ordered Hf$_{0.5}$Zr$_{0.5}$O$_2$ [Pc, no. 7], La incorporated on the Zr sublattice paired with Al incorporated on the Hf sublattice (LaZr–AlHf), polar orthorhombic phase, Hf and Zr in alternate (001) planes, charge -1, spin 1/2, about C1 symmetry, nucleus: Al with 5 O at 1.84 to 1.98 Å, part of the defect, 1.87 Å from the atom with the most spin by PBEsol on HSE06 geometries (remark: this charge is never the stable one; the isotropic part lacks core polarization) -> isotropic ²⁷Al hyperfine coupling a -8.82 MHz, axial ²⁷Al hyperfine coupling b (A∥ = a + 2b) 1.01 MHz
tetragonal W$_2$N of β-Mo$_2$N type, bare (001) surface, ordered monolayer of the thiol C8H18S (R-SH → RS* + ½ H2, R = octyl), 2-molecule cell, 3.64 molecules/nm² by BEEF-vdW on rev-vdW-DF2 geometries (remark: not checked against measurements; the uncoated surface has a lower, rebuilt form) -> reaction energy per molecule (from the uncoated surface and the gas, negative if favourable) -2.37 eV
2H-tungsten diselenide [P6$_3$/mmc, no. 194], Re incorporated on the W sublattice paired with N incorporated on the Se sublattice (ReW–NSe), 2H polytype, at the measured lattice, charge 0, atom: N with 2 W at 2.02 Å and 1 Re at 2.03 Å, part of the defect by HSE06 ΔSCF on r2SCAN geometries (remark: such values missed their lab check) -> core-level N 1s binding-energy shift (relative to N on Se's site at charge -1) 0.59 eV
amorphous In2O3, O atom (bonded to 4 In; 3.86 Å from the defect) at an O vacancy (charge +2; the missing O was bonded to 3 In; nearest metals In at 2.3 Å, In at 2.3 Å, In at 2.6 Å, In at 3.0 Å and In at 3.5 Å) by HSE06 on r2SCAN geometries (remark: such values missed their lab check; a learned potential made the glass; includes a lasting rearrangement of the glass) -> quadrupole coupling C_Q of ¹⁷O -2.86 MHz
adsorbate-free Pd(111) surface, ordered monolayer of the carboxylic acid C19H38O2 (R-COOH → RCOO* + ½ H2, R = octadecyl), 2-molecule cell, 4.36 molecules/nm² by optB88-vdW on rev-vdW-DF2 geometries (remark: not checked against measurements; r2SCAN+rVV10's magnetism here may be an artefact) -> reaction energy per molecule (from the uncoated surface and the gas, negative if favourable) -2.49 eV
HCOOH adsorbed on fluorinated rutile SnO2(110), with 4.7 terminal F and 4.7 bridging F per nm², coverage 0.78 per nm², intact by HSE06-D3//r2SCAN+rVV10 (remark: not checked against measurements; depends on the slab's thickness) -> adsorption energy (negative if bound) -0.60 eV
wurtzite AlN [P63mc], Mg on Al's site next to Y on Al's site, charge -1 by r2SCAN (remark: such values missed their lab check) -> initial-state N 1s binding-energy shift from the perfect crystal (one atom 1.4 Å from the defect's centre) -1.50 eV, initial-state N 1s binding-energy shift from the perfect crystal (one atom 2.0 Å from the defect's centre) -0.65 eV, initial-state N 1s binding-energy shift from the perfect crystal (mean over 2 atoms 2.8 Å from the defect's centre) -0.97 eV, initial-state N 1s binding-energy shift from the perfect crystal (mean over 2 atoms 3.1 Å from the defect's centre) -1.20 eV, initial-state N 1s binding-energy shift from the perfect crystal (one atom 3.6 Å from the defect's centre) -0.67 eV, initial-state N 1s binding-energy shift from the perfect crystal (one atom 4.3 Å from the defect's centre) -0.24 eV
amorphous HfO$_2$ bearing 6.7 OH groups per square nanometer, N atom (bonded to H and 2 C, and to Hf of the surface) of intact adsorbed HNEt2, surface coverage 0.84 nm⁻² by HSE06 ΔSCF on r2SCAN+rVV10 geometries (remark: its lab check passed, but had no case like this; one small patch, and a learned potential made the glass) -> core-level N 1s binding energy (from the vacuum level of the adsorbate-free surface, calibrated to one measured line) 404.40 eV
HCOOH(ads) → COOH(ads) + H(ads) on Ru(10$\bar{1}$5) with 2.2 nm⁻² of preadsorbed trimethylenemethane, 1.35 nm² cell, tmm: trimethylenemethane by harmonic transition-state theory on r2SCAN+rVV10//rev-vdW-DF2 (remark: the same calculation in rev-vdW-DF2 missed its lab check on clean surfaces' barriers; the layer rearranges into a lower form than its reference; the layer has a lower arrangement that the search missed; the barrier may be too high, as the path starts above the reactants' lowest state; counts from the reactant's rearranged layer; the top may be too high, as its layer is in a higher form than the reactant's; the search may have missed a lower arrangement of the layer) -> log10 of the backward rate constant in s⁻¹ (300 °C, per site at unit coverages) 2.9
the gas-phase abstraction Cu(P(CH3)3)Cp + Cl → Cu(P(CH2)(CH3)2)Cp + HCl by PBE0-D3(BJ)//ωB97X-D3(BJ) (remark: the same calculation in ωB97M-V missed its lab check on transition metals' reaction enthalpies) -> reaction enthalpy at 298 K -18.2 kJ/mol
cubic scandium oxide, H interstitial paired with an O vacancy defect (H$_{i}$–Vac$_{O}$), charge -1, atom: O with 4 Sc at 2.02 to 2.12 Å, 2.3 Å from the defect by r2SCAN (remark: leaves out electrons in basins with no nucleus) -> Bader charge of O (ground state) -1.36 e, change in the Bader charge of O (from the perfect crystal) 0.02 e
NiSi (nickel monosilicide) [Pnma, no. 62], randomly distributed substitutional Zn on Si sites, defect-to-lattice-site ratio 3.1:100, corresponding to 6% of the silicon positions by PBEsol -> shortest distance from Zn to the nearest Zn 2.59 Å, shortest distance from Zn to the nearest Si 2.55 Å, shortest distance from Zn to the nearest Ni 2.35 Å, shortest distance from Si to the nearest Si 2.57 Å, shortest distance from Si to the nearest Ni 2.20 Å, shortest distance from Ni to the nearest Ni 2.49 Å
amorphous In-Ga oxide (In:Ga = 3:1), In atom (bonded to 6 O and 1 H; to 6 O without the defect; 1.93 Å from the defect) at interstitial H (charge -1; as H on metal; nearest metals In at 1.8 Å, In at 1.9 Å, In at 2.9 Å, In at 3.2 Å and In at 3.3 Å) by HSE06 on r2SCAN geometries (remark: such values missed their lab check, which had only other elements; a learned potential made the glass; usually not the lowest form at this charge) -> quadrupole coupling C_Q of ¹¹⁵In 64 MHz
otherwise H-terminated Ge(110), band of the rock of BH2 bonded to Ge (one mode per cell) at the reacting site after the step BH3(g) → BH2* + H* (at two bonded surface atoms (bare Ge and bare Ge)), in-plane cell area of 1.4 nm² by rev-vdW-DF2 (remark: the product may have lower forms) -> harmonic wavenumber 600 cm-1
amorphous In-Zn oxide (In:Zn = 5:1), In atom (bonded to 5 O and 1 H; to 6 O without the defect; 2.00 Å from the defect) at an O vacancy holding two H (charge +2; as one H on metal and a hydroxyl; the missing O was bonded to 3 In; nearest metals In at 2.0 Å, In at 2.1 Å, In at 2.3 Å, Zn at 3.4 Å and In at 3.6 Å) by HSE06 on r2SCAN geometries (remark: such values missed their lab check, which had only other elements; a learned potential made the glass) -> quadrupole coupling C_Q of ¹¹⁵In 74 MHz
alpha-quartz SiO2 [P3221], C on Si's site next to S on O's site, charge -1, spin 1/2, about C1 symmetry, nucleus: Si with 4 O at 1.60 to 1.62 Å, 2.71 Å from the atom with the most spin by r2SCAN on HSE06 geometries (remark: a lower, rearranged state exists; the isotropic part lacks core polarization) -> isotropic ²⁹Si hyperfine coupling a -8.52 MHz, axial ²⁹Si hyperfine coupling b (A∥ = a + 2b) -1.92 MHz